Computed values

Q: What does r²SCAN+rVV10 give for a slab model of the antipolar orthorhombic Pbca Hf₀.₅Zr₀.₅O₂ (210) surface (free-standing, 12 cation layers) (pristine surface, alternating planes of hafnium and zirconium, indexed using lattice parameters 10.0, 5.2 and 5.1 Å) (remark: not checked against measurements)?
A: The separation of cation layers 7 and 8 (layer 1 at the face with the higher vacuum level) is 1.546 angstrom, the separation of cation layers 8 and 9 (layer 1 at the face with the higher vacuum level) is 2.093 angstrom, the separation of cation layers 9 and 10 (layer 1 at the face with the higher vacuum level) is 1.488 angstrom, the separation of cation layers 10 and 11 (layer 1 at the face with the higher vacuum level) is 2.228 angstrom and the separation of cation layers 11 and 12 (layer 1 at the face with the higher vacuum level) is 1.286 angstrom.